compound & space group & system & theory & remark & isotropic HFC of ⁸⁷Sr [MHz] & ⁸⁷Sr anisotropic hyperfine coupling b (A∥ = a + 2b) [MHz] \\
\hline
monoclinic ZrO2 & P21/c & Sr on Zr's site, charge -1, spin 1/2, about C1 symmetry, nucleus: Sr with 7 O at 2.29 to 2.49 Å, part of the defect, 2.38 Å from the atom with the most spin & r2SCAN on HSE06 geometries & this charge is never the stable one; the isotropic part lacks core polarization & -21.8 & -5.51 \\
wurtzite GaN & P63mc & Sr on Ga's site, charge 0, spin 1/2, about Cs symmetry, nucleus: Sr with 5 N at 2.31 to 3.05 Å, part of the defect, 2.32 Å from the atom with the most spin & DFT-HSE06 & the isotropic part lacks core polarization & -9.18 & -13.3 \\